Computed values

PET-OMAD-S (machine-learned potential) gives Sc4N2Se3 (010) (#12) (7.3 Å film) a specific surface energy of 1.11 J/m^2.
PBEsol+D3(BJ) predicts that Na3LaCl6 (11-20) (#148) (3.5 Å film) (remark: doubtful: it includes the strain energy of another functional's geometry) has a specific surface energy of 0.35 J/m^2.
PET-OMAD-S (machine-learned potential) gives the (100) surface of SrZn2Al2 (I4/mmm) (4.2 Å film) a specific surface energy of 0.97 J/m^2.
PET-OMat-S (machine-learned potential) gives the (001) face of huanzalaite (MgWO4) (7.4 Å film) a specific surface energy of 1.30 J/m^2.
DFT-PBEsol gives Sc5Co4Pd (110) (#123) (4.3 Å film) a specific surface energy of 1.58 J/m^2.
DFT (r2SCAN) predicts that HfTi4C5 (110) (#12) (8.8 Å film) has a specific surface energy of 3.70 J/m^2.
r2SCAN+D3(BJ) gives tetragonal CePdAl3 (100) (8.5 Å film) a specific surface energy of 1.72 J/m^2.
DFT (r2SCAN) gives the (101) surface of Ta2Nb2Mn (I4/mmm) (12.4 Å film) a specific surface energy of 2.86 J/m^2.
DFT (r2SCAN) gives IrPd8 (001) (#139) (7.7 Å film) a specific surface energy of 1.81 J/m^2.
optB88-vdW gives Ru5Pt4 (100) (#139) (8.1 Å film) (remark: doubtful: it includes the strain energy of another functional's geometry) a specific surface energy of 2.88 J/m^2.
r2SCAN+D3(BJ)-ATM predicts that β-BaZrF6 (110) (6.3 Å film) has a specific surface energy of 0.45 J/m^2.
DFT-PBEsol gives Co2AuCuSn4 (10-10) (#164) (3.5 Å film) a specific surface energy of 1.13 J/m^2.
MS-PBEl gives Hf2Ni2Au (100) (#127) (6.9 Å film) (remark: doubtful: it includes the strain energy of another functional's geometry) a specific surface energy of 2.16 J/m^2.
DFT (r2SCAN) gives Y2Pt6Al (001) (#12) (12.0 Å film) a specific surface energy of 0.92 J/m^2.
mBEEF gives Mg2LaInSi (100) (#107) (4.4 Å film) (remark: doubtful: it includes the strain energy of another functional's geometry) a specific surface energy of 0.92 J/m^2.
BEEF-vdW predicts that the (010) surface of Co2Pt6Ni (Fmmm) (22.5 Å film) (remark: doubtful: it includes the strain energy of another functional's geometry) has a specific surface energy of 1.56 J/m^2.
PET-OMat-S (machine-learned potential) predicts that the (10-10) surface of IrCo (P-3m1) (9.2 Å film) has a specific surface energy of 2.23 J/m^2.
MACE-MPA-0 (machine-learned potential) gives the (001) surface of TaNb5Mo6 (Immm) (6.8 Å film) a specific surface energy of 2.55 J/m^2.
r2SCAN+D4 predicts that CdHgZn3Te5 (11-20) (#160) (4.4 Å film) has a specific surface energy of 0.28 J/m^2.
DFT (r2SCAN) predicts that the (110) surface of Ge5Te6 (C2/m) (5.8 Å film) has a specific surface energy of 0.15 J/m^2.
DFT (r2SCAN) predicts that Y6As5Bi (010) (#12) (18.6 Å film) has a specific surface energy of 1.52 J/m^2.
HSEsol gives BaMg2Si2 (100) (#139) (13.8 Å film) (remark: doubtful: it includes the strain energy of another functional's geometry) a specific surface energy of 0.99 J/m^2.
DFT-PBEsol predicts that L10 CoNi (110) (6.9 Å film) has a specific surface energy of 2.76 J/m^2.
PET-OMat-S (machine-learned potential) gives the (100) surface of Sc5Fe (C2/m) (15.3 Å film) a specific surface energy of 0.78 J/m^2.